Crystal; Space group; Theory; Result
Mo3Ti; P21/m, No. 11; r2SCAN; "3d-projected local density of states at the Fermi level per eV per titanium atom 0.58; 4d-projected local density of states at the Fermi level per eV per molybdenum atom 0.43"
Hf2ZnZr; P2/m, No. 10; r2SCAN; formation energy per atom -0.13 eV per atom
Cu2Pt3Sc2; C2/m, No. 12; r2SCAN; stiffness matrix element C46 19.8 GPa
CrCu2RbS4; Ama2, No. 40; r2SCAN; "Drude plasma frequency 1.07 eV; RMS Fermi velocity 1.85 ×10⁵ m/s; ρ0 × λ 85.8 ×10⁻¹⁶ Ω m²; lowest plasma frequency ωp 0.38 eV; maximum plasma frequency 1.61 eV; best-axis ρλ 43.6 ×10⁻¹⁶ Ω m²"
Mg6Zn5; C2/m, No. 12; r2SCAN; "unscreened Drude plasma frequency ħω_p 6.32 eV; minimum unscreened plasma energy over polarizations 6.02 eV; energy of the lowest plasmon mode 11.45 eV; localised surface plasmon Q factor (−ε1/ε2) for 633 nm light 1.4; solar absorptivity of the opaque material 18 %; T_vis of a 10 nm film 18 %"
CsEuS3Zn; Cmcm, No. 63; r2SCAN+rVV10; formation energy per atom -1.58 eV per atom
La6Ge2PTe3; C2/m; r2SCAN+rVV10; "EFG Vzz (Ge) 1.18 ×10²¹ V/m²; asymmetry parameter of the electric field gradient at Ge 0.29; unsigned quadrupole coupling constant (QCC) of Ge 5.60 MHz; highest pure quadrupole resonance frequency of germanium 0.927 MHz; EFG Vzz (P) -0.56 ×10²¹ V/m²; asymmetry parameter of the electric field gradient at P 0.89"
elpasolite Cs2NaLuCl6; Fm-3m; r2SCAN+SOC; "spin splitting ΔEVB 0.00 meV; valence-band spin-splitting constant 0.00 eV Å; conduction-band split-off energy 0.17 eV; spin splitting ΔCB 0.00 meV; linear spin-splitting coefficient of the conduction band 0.00 eV Å"
C3La2Ni5; P4/mbm, No. 127; r2SCAN; "colour parameter L* 71; colour parameter a* 3; CIE 1976 b* coordinate 1; C* value in CIELAB color space 3"
CuCo2FeCr8S16; R3m; r2SCAN; net magnetic moment μ 0.46 Bohr magnetons per atom
Al3CoSc8; P63mc, No. 186; r2SCAN; net magnetic moment μ 0.00 Bohr magnetons per atom
BaO6S2Sr; C2/c, No. 15; r2SCAN shifted to the HSE06 gap; "n(0) 1.72; electronic dielectric constant 2.97; real part of the complex refractive index at 589 nm 1.74; birefringence Δn at long wavelengths 0.095; birefringence Δn at 589 nm 0.099; Vd 50"